DFT results

Formula; Symmetry; Method; Spin splitting of the valence band [meV]; VB spin-splitting coefficient α [eV Å]; CB spin splitting [meV]; CB spin-splitting coefficient α [eV Å]
BN2S2OF7; P21/m; r²SCAN + SOC; 0.00; 0.00; 0.00; 0.00